Relaxed structures from a DFT study of Fe on Al's site in ScAl7N8 (Cm)

They can include metastable forms and reference structures, such as a clean host or a free molecule. Learned potentials proposed many of the starting structures, and made any amorphous part.

A periodic cell (Al27FeN32Sc4, charge -3, net moment 2 μB), relaxed in DD-RSH-CAM with forces of up to 0.12 eV/Å left:
64
Lattice="-5.0116 6.3218 5.4805 5.0116 6.3218 -5.4805 -5.0257 6.3218 -5.484" pbc="T T T"
Al 0.012 11.038 -8.187
N -0.695 9.512 -7.43
Al -2.55 9.483 -7.33
Al -2.46 12.643 -7.314
N -0.548 12.643 -7.309
Al -2.55 15.801 -7.328
Sc 0.028 9.309 -5.521
N -3.056 9.476 -5.483
N 2.118 9.49 -5.461
N -2.935 12.641 -5.486
N -3.06 15.807 -5.48
N 2.395 6.325 -5.418
Al -4.985 9.488 -5.436
Sc -5.005 12.643 -5.407
Al -4.987 15.797 -5.44
Al -2.422 11.048 -4.573
N -0.552 11.112 -4.566
Al -2.423 14.234 -4.574
Al -2.516 7.86 -4.524
Al 2.607 7.936 -4.517
N -5.544 8.024 -4.457
N -5.584 10.957 -4.48
N -5.585 14.328 -4.483
N -5.549 17.26 -4.46
N -0.699 7.866 -4.381
N -3.034 11.032 -2.779
Al -0.004 11.061 -2.788
N -3.034 14.249 -2.779
N -3.108 4.727 -2.671
Al -0.007 4.767 -2.716
N 1.916 4.762 -2.725
Al -4.997 7.927 -2.703
N -3.106 7.907 -2.671
Al -0.009 7.872 -2.719
N 1.913 7.879 -2.726
Al -4.983 11.05 -2.653
Al -4.984 14.237 -2.656
N -5.745 12.643 -2.09
N -5.707 9.453 -1.951
N -0.616 12.642 -2.021
N -0.622 6.32 -1.85
Al -7.557 12.642 -1.851
Al -2.429 3.146 -1.814
N -0.524 3.147 -1.793
Al -2.506 6.317 -1.809
Al -2.434 9.492 -1.813
N -0.527 9.493 -1.797
Al -2.536 12.64 -1.832
Fe -4.856 12.633 -0.241
Al -4.98 6.32 0.025
N -3.019 6.319 0.041
N -2.893 9.474 0.023
Sc -4.985 9.66 -0.041
N -8.085 12.642 -0.014
Sc -0.184 12.644 -0.02
N -5.563 7.851 0.916
Al -2.441 4.719 0.967
Al -2.441 7.92 0.965
Al -2.41 11.033 0.96
Al -7.529 11.102 0.957
N -5.714 11.094 1.107
N -3.13 4.723 2.74
Al -5.015 7.901 2.695
N -3.13 7.917 2.738

A periodic cell (Al27FeN32Sc4, charge +2, net moment 1 μB), relaxed in DD-RSH-CAM:
64
Lattice="-5.0116 6.3218 5.4805 5.0116 6.3218 -5.4805 -5.0257 6.3218 -5.484" pbc="T T T"
Al 0.017 11.06 -8.206
N -0.631 9.497 -7.401
Al -2.521 9.473 -7.319
Al -2.437 12.642 -7.298
N -0.53 12.642 -7.301
N 2.041 6.321 -5.47
Al -4.996 9.478 -5.463
N -3.034 9.473 -5.463
Sc -0.004 9.494 -5.487
N 2.05 9.483 -5.483
Sc -5.031 12.642 -5.459
N -2.966 12.642 -5.482
Al -4.996 15.806 -5.464
N -3.033 15.811 -5.464
Al -2.465 11.076 -4.553
Al -2.465 14.208 -4.552
N -0.613 7.794 -4.45
Al -2.535 7.881 -4.53
N -5.597 7.979 -4.502
Al 2.57 7.971 -4.507
N -5.619 10.961 -4.497
N -0.585 11.142 -4.5
N -5.618 14.323 -4.497
N -5.597 17.305 -4.502
Al -4.964 10.952 -2.776
Al -4.964 14.331 -2.776
N -3.084 4.731 -2.722
N 1.946 4.749 -2.72
Al 0.057 4.774 -2.67
Al -4.994 7.902 -2.726
N -3.084 7.909 -2.722
Al 0.057 7.867 -2.669
N 1.947 7.89 -2.72
N -3.08 11.037 -2.736
Al 0.016 11.073 -2.74
N -3.08 14.247 -2.736
N -5.573 12.642 -1.958
N -0.618 6.32 -1.905
N -5.643 9.465 -1.921
Al -7.532 12.642 -1.855
Al -2.507 12.642 -1.924
N -0.637 12.642 -1.925
Al -2.436 3.168 -1.827
N -0.525 3.165 -1.828
Al -2.511 6.32 -1.832
Al -7.533 9.489 -1.839
Al -2.437 9.472 -1.827
N -0.526 9.475 -1.828
Al -4.985 6.32 0.031
N -3.032 6.32 0.02
Sc -5.016 9.469 -0.007
N -2.962 9.479 -0.002
Sc -10.015 12.642 -0.012
N -7.947 12.642 -0.019
Fe -5.02 12.642 -0.006
Al -2.478 4.731 0.943
Al -2.477 7.909 0.943
N -5.596 7.82 0.981
Al -2.442 10.992 0.974
Al -7.547 11.081 0.95
N -5.624 11.168 1.03
Al -4.995 7.889 2.741
N -3.086 4.75 2.755
N -3.086 7.89 2.755

A periodic cell (Al27FeN32Sc4, charge +2, net moment 3 μB), relaxed in DD-RSH-CAM with forces of up to 0.16 eV/Å left:
64
Lattice="-5.0116 6.3218 5.4805 5.0116 6.3218 -5.4805 -5.0257 6.3218 -5.484" pbc="T T T"
Al 0.015 11.056 -8.204
N -0.627 9.485 -7.407
Al -2.515 9.469 -7.322
Al -2.435 12.642 -7.296
N -0.53 12.642 -7.3
N 2.031 6.32 -5.473
Al -4.994 9.475 -5.463
N -3.018 9.464 -5.462
Sc -0.016 9.482 -5.49
N 2.037 9.479 -5.48
N -2.965 12.642 -5.484
Al -4.994 15.809 -5.462
N -3.018 15.82 -5.461
Sc -5.035 12.642 -5.448
Al -2.467 14.206 -4.55
Al -2.535 7.876 -4.521
N -5.6 7.969 -4.505
Al 2.568 7.978 -4.497
N -5.618 10.948 -4.514
Al -2.467 11.078 -4.55
N -0.583 11.139 -4.504
N -5.618 14.336 -4.514
N -5.6 17.315 -4.505
N -0.593 7.76 -4.444
Al -4.982 11.001 -2.779
Al -4.982 14.283 -2.779
N -3.085 4.732 -2.723
N 1.943 4.748 -2.714
Al 0.054 4.772 -2.654
Al -4.997 7.906 -2.723
N -3.085 7.908 -2.723
Al 0.054 7.868 -2.654
N 1.943 7.893 -2.714
N -3.083 11.036 -2.742
Al 0.019 11.074 -2.743
N -3.083 14.248 -2.742
N -0.624 6.32 -1.899
N -5.638 9.477 -1.927
Al -7.48 12.642 -1.867
N -5.534 12.642 -1.909
Al -2.522 12.642 -1.938
N -0.647 12.642 -1.927
Al -2.447 3.162 -1.826
N -0.528 3.161 -1.83
Al -2.517 6.32 -1.826
Al -7.526 9.493 -1.841
Al -2.446 9.479 -1.827
N -0.527 9.48 -1.83
Al -4.984 6.32 0.028
N -3.036 6.32 0.018
Sc -5.027 9.48 -0.009
N -2.974 9.483 0
Sc -10.006 12.642 -0.02
N -7.933 12.642 -0.021
Fe -5.05 12.642 -0.049
Al -2.474 4.733 0.939
Al -2.474 7.908 0.939
N -5.595 7.823 0.977
Al -2.444 10.984 0.984
Al -7.546 11.086 0.96
N -5.605 11.203 1.037
Al -4.993 7.889 2.738
N -3.081 4.752 2.756
N -3.081 7.887 2.756
